Simulation summary

According to r2SCAN+rVV10, C17H7BrMnNO4 (P-1) has a distance to the convex hull of 338 meV per atom, a cohesive energy E_c of 5.62 eV per atom and a mass density of 1.96 g/cm3.

According to r2SCAN meta-GGA, Mg5Zn3 (Cmmm) has an average net Bader charge per Mg atom of 1.39 e and an average net Bader charge per Zn atom of -2.32 e.

At the r2SCAN meta-GGA level, monoclinic Zn₂Ag₃Mg₂ (#12) shows a formation energy of -0.11 eV per atom.

At the r2SCAN meta-GGA level, hexagonal InAuDy (#189) shows an average Bader volume of Dy of 17.2 Å³, an average Bader volume of Au of 27.9 Å³ and an average Bader volume of In of 22.6 Å³.